DFT results

## melt-quenched amorphous InGaZnO4 (quench rate 3 K/ps), Zn atom (bonded to 5 O at 2.00 to 2.40 Å), defect-free, quenched sample 5
LAK on r²SCAN geometries results
remark: such values missed their lab check; a learned potential made the glass
C_Q(⁶⁷Zn): -22.7 MHz